Calculated properties

[DFT (r2SCAN)] a W vacancy in a stack of orthorhombic Hf0.5Zr0.5O2 between W(001) electrodes, in the electrode's outer plane at interface 1, at a site bonded to 2 Hf + 8 W, 7.5×10¹³ per cm² (remark: one site in one model; the defect moves or rebonds away from this site): shortest cross-vacancy W-W distance = 2.60 Å